r²SCAN gives HfSn2O6 in P42/mnm, tetragonal a hole self-trapping energy of 0.25 eV and a depth of the self-trapped hole's level of 1.35 eV.
r²SCAN gives CaSnO3 in R-3 a hole self-trapping energy of 0.64 eV and a depth of the self-trapped hole's level of 2.05 eV.
r²SCAN gives NaCl-type strontia a hole self-trapping energy of 0.36 eV, a depth of the self-trapped hole's level of 1.32 eV and a depth of the level of a hole self-trapped on O of 1.32 eV.
r²SCAN predicts that Ba8O(O2)7 in I4mm, tetragonal has a hole self-trapping energy of 1.16 eV, a depth of the self-trapped hole's level of 2.57 eV and a depth of the level of a hole self-trapped on O of 2.57 eV.
r²SCAN+rVV10 gives Cs6Ta5NbBrF35 in P1, triclinic a hole self-trapping energy of 1.69 eV and a depth of the self-trapped hole's level of 3.35 eV.
r²SCAN predicts that MgZn3(NH2)4F4 in P1, triclinic has a hole self-trapping energy of 1.26 eV and a depth of the self-trapped hole's level of 3.79 eV.
r²SCAN+rVV10 gives Li4BeAl6SiO8N4 in Pmn21, orthorhombic a hole self-trapping energy of 0.47 eV and a depth of the self-trapped hole's level of 1.83 eV.
r²SCAN predicts that Li2TcO3F3 in P31m, trigonal has a hole self-trapping energy of 0.81 eV and a depth of the self-trapped hole's level of 2.06 eV.
r²SCAN+rVV10 predicts that cristobalite-type phosphorus oxynitride in I212121, orthorhombic has a hole self-trapping energy of 0.42 eV and a depth of the self-trapped hole's level of 1.34 eV.
r²SCAN gives Rb2Hf2O5 in C2/m, monoclinic a hole self-trapping energy of 0.74 eV and a depth of the self-trapped hole's level of 1.88 eV.
r²SCAN gives Ge7Si3O20 in Cmmm, orthorhombic a hole self-trapping energy of 0.08 eV and a depth of the self-trapped hole's level of 0.57 eV.
r²SCAN gives Pb4B6O13 in I-43m, cubic a hole self-trapping energy of 0.93 eV and a depth of the self-trapped hole's level of 1.97 eV.